Calculated properties

Within WC, Ti4MoWP4 in P4/m is found to have a density of states within about 0.4 eV of the Fermi level of 0.605 states/eV per atom.

Fe substituting for Co (next to 9 Co and 3 Cu) in Co3Ni3Cu in R3m (8.33% Fe) was studied in DFT (PBEsol), where its density of states within about 0.4 eV of the Fermi level equals 1.118 states/eV per atom, its spin polarisation near the Fermi level equals -54.13 %, its net spin moment of the cell equals 26.44 μB and its largest spin moment on one atom equals 2.458 μB.

A neutral Zn-on-Ta antisite (site 2 of 2) in Ta4Ir5Zn in P4/mmm (40-atom cell) was studied in DFT (PBEsol), where its density of states within about 0.4 eV of the Fermi level equals 0.642 states/eV per atom.

Within rev-vdW-DF2, Ta substituting for Nb (site 2 of 4) in NbGeC2 in P3m1 (25% Ta-doped) is found to have a density of states within about 0.4 eV of the Fermi level of 0.321 states/eV per atom.

Within HISS, Mg substituting for Zn (next to 3 Pt and 5 Zn) in Ca3Pt4Zn7 in P-1 (substituted fraction x = 1/14) is found to have a density of states within about 0.4 eV of the Fermi level of 0.310 states/eV per atom.

HfSeTe in Pm was studied in rVV10, where its density of states within about 0.4 eV of the Fermi level equals 0.183 states/eV per atom.

Within SG4, a neutral vanadium-on-Pd antisite in VPt4Pd2 in C2/m (periodic cell with 28 atoms) is found to have a density of states within about 0.4 eV of the Fermi level of 1.025 states/eV per atom.

Zr substituting for Y (next to 12 Si) in Y2PtSi3 in P6/mmm (substituted fraction x = 1/8) was studied in SCAN, where its density of states within about 0.4 eV of the Fermi level equals 0.284 states/eV per atom.

Within DFT-LDA, Ag substituting for Zn (next to 1 Ca, 1 Pd and 12 Zn) in CaPdZn11 in P-1 (substituted fraction x = 1/22) is found to have a density of states within about 0.4 eV of the Fermi level of 0.337 states/eV per atom.

A neutral missing Sr atom (13-fold site) in Sr6AgIn in C2/m (periodic cell with 32 atoms) was studied in DFT (PBEsol), where its density of states within about 0.4 eV of the Fermi level equals 1.015 states/eV per atom.

Within r2SCAN+SOC, Pd substituting for Ag (13-fold site) in Ag2Cu in P4/nmm (substituted fraction x = 1/16) is found to have a density of states within about 0.4 eV of the Fermi level of 0.278 states/eV per atom.

Hf5NbN6 in R32 was studied in DFT (PBEsol), where its density of states within about 0.4 eV of the Fermi level equals 0.282 states/eV per atom, its shear modulus (Hill average) equals 170.6 GPa, its Young's modulus (Hill average) equals 427.4 GPa, its elastic constant C11 equals 553.3 GPa, its elastic constant C12 equals 156.8 GPa and its elastic constant C13 equals 148.3 GPa.